Calculated properties

| formula | system | method | remark | result |
|---|---|---|---|---|
| (111)-oriented silicon in which every top surface atom carries one H atom | etch step (*Si)SiH2(OH) + HCl(g) → *SiH + SiH2Cl(OH)(g) (HCl breaking the last Si-Si back bond), 1.15 nm² cell | transition-state theory on HSE06-D3(BJ)//r²SCAN+rVV10 | r2SCAN+rVV10 missed its lab check on barriers | log10 of the rate of crossing the barrier in s⁻¹ (from the gas at 1 Torr, per free site, 25 °C) -17.4; log10 of the rate of crossing the barrier in s⁻¹ (from the gas at 1 Torr, per free site, 250 °C) -9.0; log10 of the rate of crossing the barrier in s⁻¹ (from the gas at 1 Torr, per free site, 600 °C) -4.4; log10 of the rate constant of crossing the barrier in s⁻¹ (from the adsorbed state, 25 °C) -12.9; log10 of the rate constant of crossing the barrier in s⁻¹ (from the adsorbed state, 250 °C) -2.4; log10 of the rate constant of crossing the barrier in s⁻¹ (from the adsorbed state, 600 °C) 3.2 |
| gaseous SiCl4(PMe3)⁻ | doublet, anion of: tetrachloro(trimethylphosphine)silicon | ωB97X-D3(BJ) | - | zero-point energy 3.275 eV |
| wurtzite Al0.75Sc0.25N with Zn on 8.33% of the cation sites and Hf on 8.33% of the cation sites | stress-free, one quasi-random Al28Sc12Hf4Zn4N48 cell | PBEsol | - | static permittivity perpendicular to c (at fixed strain) 10.38; static permittivity along c (at fixed strain) 15.02 |
| single Ir adatom on freestanding graphene with a divacancy passivated by 4 H atoms, one per edge atom | where it lands, in a periodic sheet of 74 atoms | r²SCAN+rVV10 | - | work function (on the atom's side) 4.63 eV |
| ZrO₂ (polar orthorhombic, No. 29) doped with Sc and Ta on 3.12% and 3.12% of the cation sites respectively | stress-free, one quasi-random Zr30ScTaO64 cell | r²SCAN | not checked against measurements | calculated band gap (counting any defect levels) 4.15 eV |
| loss of a C atom from CH₃C* to the Si-terminated NbSi₂(101̄2) surface, leaving CH₃* + C* | - | RPBE//rev-vdW-DF2 | not checked against measurements | reaction energy (each species adsorbed separately) 0.46 eV |
| polar orthorhombic (Pca21) Hf0.5Zr0.5O2 with La on 3.12% of the cation sites, Al on 3.12% of the cation sites and compensating vacancies on 1.56% of the O sites | stress-free, one quasi-random Hf15Zr15LaAlO63 cell, single domain, axis 1 the long one and 3 along the polarization as counted from fluorite | r²SCAN+rVV10 | not checked against measurements | piezoelectric constant d33 -3.3 pm/V; piezoelectric constant d31 -1.7 pm/V; piezoelectric constant d32 -3.2 pm/V; piezoelectric constant d15 -2.2 pm/V; piezoelectric constant d24 6.0 pm/V; piezoelectric constant d33,f of a clamped film (along c) -4.85 pm/V |
| Al(acac)(CH₃)₂(ads) on Ru(0001) | acac: acetylacetonate | rev-vdW-DF2 | a pose with a barely broken bond is lower; some starts fell apart, so it may be short-lived | longest Al-O bond length within the adsorbate 1.84 Å; longest C-O bond length within the adsorbate 1.44 Å |
| O-transfer step from adsorbed WOI₄ to the W(110) surface, WOI₄* → WI₄* + O* | - | r²SCAN+rVV10//rev-vdW-DF2 | the same calculation in rev-vdW-DF2 missed its lab check; no saddle, as the path falls straight to the products; a reactant or product has no intact minimum; further bonds break past the saddle | energy of the proposed path's top relative to the gas-phase reactant -8.19 eV |
| MIM structure with a monoclinic HfO₂(010) dielectric and TiN(001) electrodes | Ti atom (bonded to 6 N at 1.90 to 2.33 Å; bonded to the added N; in the electrode's outer plane) at N on O's site (2.1 Å into the monoclinic HfO2(010) from the electrode's outer plane) in a stack | r²SCAN ΔSCF | atoms' shifts narrowly missed their lab check; one small model of the interface; the stack has a lower, rebuilt form; includes a wider rearrangement of the stack; atoms move off their sites | core-level Ti 2p3/2 binding energy (from the Fermi level, calibrated to one measured line) 455.62 eV; core-level Ti 2p binding-energy shift (relative to the mean line inside the electrode without the defect) 0.53 eV |
| process CH₃C(O)OOH + Si(GeH₃)(SiH₃)₂(SiH₂OH) → CH₃COOH + Si(GeH₃)(SiH₃)₂(OSiH₂OH) in the aqueous phase | undissociated molecules at 1 mol/L in pure water, no explicit solvent | LC-ωPBE-D3(BJ)/SMD//B3LYP-D4 | checked against only a few measurements | Gibbs energy of reaction at 25 °C -491.4 kJ/mol |
| gas-phase reaction Sb(NEtMe)3 → Sb(NHMe)(NEtMe)2 + C2H4 | - | CCSD(T)//PBE0-D3(BJ) | not checked against measurements | reaction enthalpy at 298 K 76.8 kJ/mol |